{"formula": "cubic diamond (carbon)", "case": "Co substitutional (CoC), total magnetic moment 2 μB for q = -1 and 3 μB for q = -2", "xc": "HISS", "remark": "such values missed their lab check", "emission width at 0 K (electron capture at charge -1) [eV]": 0.29, "emission width at 0 K (hole capture at charge -2) [eV]": 0.27}
{"formula": "aluminium nitride", "case": "Au dopant on an Al site (AuAl), total magnetic moment 3 μB for q = +1 and 2 μB for q = 0", "xc": "r²SCAN", "remark": "such values missed their lab check", "emission width at 0 K (electron capture at charge +1) [eV]": 0.40}
{"formula": "gallium(III) arsenide", "case": "O-vacancy pair (OAs–VAs), total spin moment of 0 μB in the +2 charge state and 1 μB in the +1 charge state, with a metastable structure in the +2 charge state", "xc": "HISS", "remark": "one charge is never the lowest (negative U); such values missed their lab check", "emission width at 0 K (electron capture at charge +2) [eV]": 0.12}
{"formula": "alpha-aluminium oxide", "sg": "R-3c", "case": "F-vacancy pair (FO–VO), total magnetic moment 0 μB for q = -1 and 1 μB for q = -2", "xc": "HISS", "remark": "the same atoms are lower as another defect; such values missed their lab check", "emission width at 0 K (hole capture at charge -2) [eV]": 0.74}
{"formula": "alpha-quartz silicon dioxide", "case": "As-C pair (AsSi–CO), total magnetic moment 1 μB for q = +2 and 0 μB for q = +1", "xc": "HISS", "remark": "it has rearranged away from the named sites; the same atoms are lower as another defect; such values missed their lab check", "emission width at 0 K (electron capture at charge +2) [eV]": 0.70}
{"formula": "tetragonal rutile stannic oxide", "case": "Fe dopant on a Sn site (FeSn), total magnetic moment 3 μB for q = +1 and 4 μB for q = 0", "xc": "HISS", "remark": "a lower electronic state was found; such values missed their lab check", "emission width at 0 K (electron capture at charge +1) [eV]": 0.59}
{"formula": "monoclinic hafnium dioxide", "case": "Mg-vacancy pair (MgHf–VO), on O bonded to 4 Hf at 2.20 Å on average, magnetization 1 μB per cell at charge -1 and 0 μB per cell at charge -2, not the lowest-energy form at charge -1", "xc": "HSE", "remark": "the host also self-traps holes; such values missed their lab check", "emission width at 0 K (hole capture at charge -2) [eV]": 0.49}
{"formula": "β-trisilicon tetranitride", "case": "Tc dopant on a Si site (TcSi), total spin moment of 0 μB in the -3 charge state and 1 μB in the -4 charge state, with a metastable structure in the -4 charge state", "xc": "DD-r²SCAN", "remark": "one charge is never the lowest (negative U); an unsure charge correction; such values missed their lab check", "emission width at 0 K (hole capture at charge -4) [eV]": 0.52}